DFT results

DFT-r2SCAN gives tetragonal Mo5NiIr4 (space group No. 123) a Ni spin moment magnitude (with SOC) of 0.39 μB and a total spin magnetic moment with spin-orbit coupling of 0.56 μB per formula unit. DFT-r2SCAN predicts that trigonal ScZr3Al8 (space group No. 156) has an ε2^inter(0.5 eV) of 56, an ε2^inter(0.75 eV) of 47, an ε2^inter(1 eV) of 43, an ε2^inter(1.25 eV) of 40, an ε2^inter(1.5 eV) of 29 and an ε2^inter(2 eV) of 26.